DFT results

SiO2 (amorphous, F coverage 4.1 nm⁻²), etch step (*O)SiF3 + HF(g) → *OH + SiF4(g) (HF breaking the last Si-O back bond; once the site has reacted with 1 HF), reacting Si initially has nearest neighbors F at 1.56, 1.57 and 1.57 Å and O at 1.61 Å and loses its bond to the one at 1.61 Å, 1.45 nm² cell; r2SCAN+rVV10 (remark: one patch of a glass that a learned potential made; one site of one small amorphous model; the surface is metastable, as it has a lower form); Si-F distance at the transition state (a bond that the reaction forms) 1.83 Å; O-H distance at the transition state (a bond that the reaction forms) 1.16 Å; fluorine–hydrogen separation in the transition state for the bond that breaks 1.21 Å; silicon–oxygen separation in the transition state for the bond that breaks 1.78 Å; transition-state imaginary frequency ν‡ (lower limit) 734 cm-1